Simulation summary

Hg substituting for Ga in BaGaAl in P4/nmm (1 in 8) was studied in PET-OMat-S (machine-learned potential), where its substitution energy E_sub equals 0.16 eV.

TaNb3Ru5Co in Cm was studied in PBEsol, where its V/N equals 14.8 Å³ per atom.

tetragonal RuCo2Ni2Al5(110) in P4mm, no. 99 (6.2 Å thick layer) was studied in PBEsol, where its average nearest-neighbor distance equals 2.435 Å, its film thickness (nucleus to nucleus) equals 4.251 Å and its smallest interatomic separation equals 2.344 Å.

Within BEEF-vdW, tetragonal Sc4Rh8Zn2CdGa in I4/mmm, no. 139 is found to have a formation energy per atom of -0.80 eV atom⁻¹.

Within r2SCAN, trigonal Co4Pd3 in P3m1, no. 156 is found to have a density of states N(E) averaged over approximately EF ± 0.4 eV of 0.858 states/eV per atom, a spin polarisation in the vicinity of the Fermi level of -67.59 % and a maximum local spin moment of 2.186 Bohr magnetons.

Sb on the In site in TlSe-type In0.5Ga0.5Te (1-in-8 replacement) was studied in LAK (remark: doubtful: it includes the strain energy of another functional's geometry), where its substitution energy E_sub equals 2.19 eV.

Within r2SCAN+SOC, hexagonal Y3CuAl3Si2(10-10) in P-62m, no. 189 (5.9 Å thick layer) is found to have a density of states N(E) averaged over approximately EF ± 0.2 eV of 0.263 states/eV per atom.

orthorhombic Ti2Nb2NiCu3 in Pmm2, no. 25 was studied in BLYP, where its calculated bandgap equals 0.00 eV.

Pb on the Bi site in hexagonal Sr5Bi3 in P63/mcm, no. 193 (1-in-12 replacement) was studied in r2SCAN+SOC, where its density of states N(E) averaged over approximately EF ± 0.4 eV equals 0.278 states/eV per atom.

Au on the Te site in hexagonal GaTe in P63/mmc, no. 194 (1-in-16 replacement) was studied in r2SCAN+D3(BJ), where its substitution energy E_sub equals 1.90 eV.

Within PET-MAD-S 1.6 (machine-learned potential), orthorhombic NbNiGe(100) in Pnma, no. 62 (9.4 Å thick layer) is found to have a surface energy of 2.73 J m⁻².

SrLaPd2As2 in P-3m1 was studied in SevenNet-0 (machine-learned potential), where its Hill shear modulus equals 21.21 GPa, its isotropic Young's modulus in the Voigt–Reuss–Hill (VRH) scheme equals 57.77 GPa, its second-order elastic constant C11 equals 123.3 GPa, its second-order elastic constant C12 equals 81.08 GPa, its second-order elastic constant C13 equals 46.01 GPa and its second-order elastic constant C33 equals 74.52 GPa.

Within HSE06, cubic IrRhZnAl in F-43m, no. 216 is found to have a density of states N(E) averaged over approximately EF ± 0.4 eV of 0.213 states/eV per atom.

Zr on the Ti site (site 1 of 3) in monoclinic HfTi5N5 in C2/m, no. 12 (with 6.67% zirconium) was studied in r2SCAN+SOC, where its density of states N(E) averaged over approximately EF ± 0.4 eV equals 0.454 states/eV per atom.

A (110) film of In2Te (~12 Å thick, outermost In replaced by Tl) was studied in PBEsol, where its average nearest-neighbor distance equals 2.954 Å, its thickness d from the bottommost to the topmost atom equals 11.12 Å and its distance from a substituent to the closest unsubstituted atom of the slab equals 3.124 Å.

Within r2SCAN, neutral O in an interstitial position in tetragonal Nb5Au2 in I4/mmm, no. 139 (35-atom supercell, Nb-rich conditions) is found to have a ΔEf of -3.79 eV.

tetragonal TaAs2(101) in I4/mmm, no. 139 (9.5 Å thick layer) was studied in MS1 (remark: doubtful), where its density of states N(E) averaged over approximately EF ± 0.2 eV equals 0.427 states/eV per atom.

cubic Mn2RuSn in F-43m, no. 216 was studied in HSE06, where its density of states N(E) averaged over approximately EF ± 0.2 eV equals 0.199 states/eV per atom, its spin polarisation in the vicinity of the Fermi level equals 83.41 % and its maximum local spin moment equals 4.032 Bohr magnetons.

hexagonal NbPtGe in P-6m2, no. 187 was studied in LAK, where its density of states N(E) averaged over approximately EF ± 0.4 eV equals 0.624 states/eV per atom.

Within PBEsol, a neutral Te-on-Se antisite (site 2 of 2) in KTlTeSe4 in Cm (28-atom cell, from the pure elements) is found to have a ΔEf of 0.22 eV.

Within B1WC, orthorhombic FeRuAl6 in Pmn21, no. 31 is found to have an absorption edge at α = 10 μm⁻¹ of 1.588 eV, a reflectance R at λ = 589 nm of 44.44 %, a refractive index at 589 nm of 4.657, an absorption index k at 589 nm of 1.237, a refractive index at 193 nm of 1.588 and an absorption index k at 193 nm of 2.836.

Within PBEsol, monoclinic BaAg2SiSe2Te2 in C2, no. 5 is found to have a calculated electronic gap between occupied and empty levels of 0.152 eV.

Within SevenNet-0 (machine-learned potential), monoclinic Ca5NbO6 in C2/m, no. 12 is found to have a bulk modulus B0 of 112 GPa.

Within rev-vdW-DF2, the neutral Y vacancy (next to 2 Pd and 2 Se) in orthorhombic Y7Pd2Se2 in Imm2, no. 44 (33-atom cell, μi = μi(pure element)) (remark: doubtful: it includes the strain energy of another functional's geometry) is found to have a ΔEf of 2.59 eV.